Computed values

According to TASK on r²SCAN+rVV10 geometries, a (001)-oriented SrIrO$_3$/P4mm-KNbO$_3$/SrIrO$_3$ heterostructure with IrO$_2$-terminated electrodes under short-circuit boundary conditions (17 cation planes thick, ending in KO, cubic perovskite SrIrO3 strained to fit the film, abrupt single-domain model) (remark: not checked against measurements; sensitive to spin) has an out-of-plane electric field E$_z$ inside the film (negative if antiparallel to P) of -3.1 MV/cm. At the RPBE on r²SCAN+rVV10 geometries level, the short-circuited Ru(0001)/Pca2_1-Hf$_{0.5}$Zr$_{0.5}$O$_2$(111)/Ru(0001) heterostructure (6 cation planes thick, ordered alloy, hcp Ru strained to fit the film, abrupt single-domain model, polarization counted from cubic fluorite, with La in place of all the outermost cations and 1/2 O removed for each outermost cation at its top interface, polarized toward the top interface) (remark: not checked against measurements) shows an out-of-plane electric field E$_z$ inside the film (negative if antiparallel to P) of 3.0 MV/cm. At the TASK on r²SCAN+rVV10 geometries level, a ferroelectric o-phase (Pca21) Hf$_{0.5}$Zr$_{0.5}$O$_2$ (001) layer between two grounded Ti-terminated TiC (111) contacts (8 cation planes thick, ordered alloy, rock-salt TiC strained to fit the film, abrupt single-domain model, polarization counted from cubic fluorite) (remark: not checked against measurements; the film became distorted at an interface) shows an out-of-plane electric field E$_z$ inside the film (negative if antiparallel to P) of -2.3 MV/cm. At the LDA on r²SCAN+rVV10 geometries level, tetragonal (P4mm) PbTiO$_3$(001) sandwiched between short-circuited Pt(001) electrodes (17 cation planes thick, ending in PbO, fcc Pt strained to fit the film, abrupt single-domain model, with Ca in place of all the outermost cations at its top interface, polarized toward the top interface) (remark: not checked against measurements; carriers spilled into the film in r2SCAN+rVV10, so barriers and fields reflect a pinned band edge, not the interface) shows an out-of-plane electric field E$_z$ inside the film (negative if antiparallel to P) of -3.8 MV/cm. At the r²SCAN+rVV10 level, a (001)-oriented SrIrO$_3$/P4mm-PbZr$_{0.5}$Ti$_{0.5}$O$_3$/SrIrO$_3$ heterostructure with SrO-terminated electrodes under short-circuit boundary conditions (17 cation planes thick, ending in (Zr,Ti)O2, ordered alloy, cubic perovskite SrIrO3 strained to fit the film, abrupt single-domain model) (remark: not checked against measurements; sensitive to spin; a band edge is near the Fermi level in r2SCAN+rVV10, so carriers may spill into the film) shows an out-of-plane electric field E$_z$ inside the film (negative if antiparallel to P) of -6.5 MV/cm. According to RPBE on r²SCAN+rVV10 geometries, the short-circuited Nb(110)/Pca2_1-ZrO$_2$(001)/Nb(110) heterostructure (8 cation planes thick, bcc Nb strained to fit the film, abrupt single-domain model, polarization counted from cubic fluorite) (remark: not checked against measurements) has an out-of-plane electric field E$_z$ inside the film (negative if antiparallel to P) of -1.4 MV/cm. According to RPBE on r²SCAN+rVV10 geometries, a short-circuited MoN(0001)/AlN(0001)/MoN(0001) capacitor with a wurtzite film and N-terminated electrodes (8 cation planes thick, NiAs-type MoN strained to fit the film, abrupt single-domain model) (remark: not checked against measurements; an electrode reconstructed) has an out-of-plane electric field E$_z$ inside the film (negative if antiparallel to P) of 4.1 MV/cm. At the PBEsol on r²SCAN+rVV10 geometries level, a shorted capacitor of polar (Pca21) HfO2 (111) between Cu(111) electrodes (6 cation planes thick, fcc Cu strained to fit the film, abrupt single-domain model, polarization counted from cubic fluorite) (remark: not checked against measurements; the electrode is strained by up to 6.2%; an electrode reconstructed) shows an out-of-plane electric field E$_z$ inside the film (negative if antiparallel to P) of -1.1 MV/cm. According to LDA on r²SCAN+rVV10 geometries, a short-circuited capacitor of tetragonal P4mm PbTiO$_3$(001) with Ni-terminated NiAl(001) electrodes (17 cation planes thick, ending in TiO2, CsCl-type NiAl strained to fit the film, abrupt single-domain model) (remark: not checked against measurements; carriers spilled into the film in r2SCAN+rVV10, so barriers and fields reflect a pinned band edge, not the interface) has an out-of-plane electric field E$_z$ inside the film (negative if antiparallel to P) of -2.9 MV/cm. According to TASK on r²SCAN+rVV10 geometries, a short-circuited capacitor of tetragonal P4mm BaTiO$_3$(001) with Rh-terminated RhAl(001) electrodes (17 cation planes thick, ending in TiO2, CsCl-type RhAl strained to fit the film, abrupt single-domain model) (remark: not checked against measurements; the electrode is strained by up to 5.7%; carriers spilled into the film in r2SCAN+rVV10, so barriers and fields reflect a pinned band edge, not the interface) has an out-of-plane electric field E$_z$ inside the film (negative if antiparallel to P) of -1.9 MV/cm. At the self-consistent HSE06 on r²SCAN+rVV10 geometries level, a short-circuited TaC(111)/AlN(0001)/TaC(111) capacitor with a wurtzite film and Ta-terminated electrodes (8 cation planes thick, rock-salt TaC strained to fit the film, abrupt single-domain model) (remark: not checked against measurements; a hybrid is unreliable in the metal) shows an out-of-plane electric field E$_z$ inside the film (negative if antiparallel to P) of -6.7 MV/cm. According to TASK on r²SCAN+rVV10 geometries, a ferroelectric o-phase (Pca21) Hf$_{0.5}$Zr$_{0.5}$O$_2$ (001) layer between two grounded Ti-terminated TiN (111) contacts (8 cation planes thick, ordered alloy, rock-salt TiN strained to fit the film, abrupt single-domain model, polarization counted from cubic fluorite) (remark: not checked against measurements; the film became distorted at an interface) has an out-of-plane electric field E$_z$ inside the film (negative if antiparallel to P) of -2.5 MV/cm.